Computed values

- molecule of O₂ occupying an interstice in an amorphous oxide of Ga and Zn in the atomic ratio 1:1, mean over sites beside voids: DD-PBE0 (remark: a learned potential made the glass; not checked against measurements; it may sooner change its charge at most sites; a lower hop is often missed; one hop doesn't show how mobile it is) minimum Ea for one intersite jump of O₂ (q = 0) 1.27 eV